DFT results

compound  space group  method  mean atomic volume [Å3/atom]
TePCl  P3m1  rev-vdW-DF2  24.7
IrSnTe4  P2/m  rVV10  28.9
ordered Mg₀.₇₅Cd₀.₂₅F₂  Cmmm  PBEsol  12.0
Mo₂ZnO₄  Fd-3m  PBEsol  10.9